{"formula": "a-InGaZnO4 obtained at a quenching rate of 3 K ps⁻¹", "case": "Ga atom (bonded to 4 O at 1.82 to 1.91 Å), quenched sample no. 7, free of defects", "xc": "r²SCAN with semicore states", "remark": "such values missed their lab check; a learned potential made the glass", "⁷¹Ga quadrupolar coupling constant C_Q [MHz]": 15.2}